First-principles data

- CaFeRuSiP in Imm2, no. 44: revTPSS (remark: doubtful: it includes the strain energy of another functional's geometry) ΔH_mix relative to CaFe2SiP (I4mm) and CaRu2SiP (I4mm) 29.58 meV atom⁻¹